orthorhombic titanium digermanide (111)/monoclinic gadolinium niobate (110) junction by r²SCAN+rVV10 (remark: this method failed a lab check: work of separation) => work of separation 0.741 J/m²
I4/mcm V5Si3(100) on P-6m2 MoC(10-10), fit 2 by r²SCAN+rVV10 => work of separation 5.33 J/m², shortest distance across 1.96 Å, contact potential -1.58 eV
Pnma SrSnO3(010) on P-4m2 AlInP2(001) [zincblende (100)], fit 3 by r²SCAN+rVV10 => work of separation 1.55 J/m², shortest distance across 2.18 Å, interface dipole -0.0511 eV
Cmcm Pd3Te2(010) on Fm-3m TaN(100) by r²SCAN+rVV10 => work of separation 1.70 J/m², shortest distance across 2.58 Å, contact potential 1.72 eV